First-principles data

* KClO4 in Pnma: HSEsol electronic permittivity 2.14
* rock salt AgCl in Fm-3m, No. 225: DFT-PBEsol electronic permittivity 5.52; vs experimental value: electronic permittivity 4 (square of refractive index)
* chrysoberyl (BeAl2O4): BLYP electronic permittivity 3.11
* BaNiF4 in Cmc2_1, No. 36: DFT-PBEsol electronic permittivity 3.32